Simulation summary

adsorbate-free Al (111) facet, surface Al atom (bonded to 9 Al, and to O of the adsorbate; level with the adsorbate-free surface's top heavy atom) beside reacted W(CO)6 (split into C6O5W (on Al) and O (on Al)), at a coverage of 0.91/nm² by r²SCAN+rVV10 (remark: other products may be lower) → shortest bond length Al-Al 2.74 Å, longest bond length Al-Al 3.00 Å, bond length Al-O (to the adsorbate) 1.82 Å